Computed values

Cd2 Hg4 Se7 Te5 Zn6 [C2, no. 5] by PBEsol => alloy formation enthalpy from the Pmm2 parent compounds CdHg2Zn3Se6 and CdHg2Zn3Te6 6.152 meV atom⁻¹